| Compound | Space group | Functional | Formation energy [eV/atom] |
|---|---|---|---|
| Tl2GeClBr5 | I4mm | PET-OMat-S (machine-learned potential) | -0.86 |